DFT results

Hf0.5Zr0.5O2 in the monoclinic P21/c phase with cation-site fractions of 6.25% Al and 3.12% Ge and a compensating O-site vacancy fraction of 1.56% (stress-free, Zr15Hf14Al2GeO63 SQS supercell, one configuration) was studied in r²SCAN (remark: not checked against measurements), where its mean optical permittivity equals 4.58.

Within r2SCAN+rVV10, tetragonal (P42/nmc) ZrO2 with Zn on 3.12% of the cation sites and W on 3.12% of the cation sites (stress-free, one quasi-random Zr30ZnWO64 cell) (remark: not checked against measurements) is found to have a mean optical permittivity of 5.10.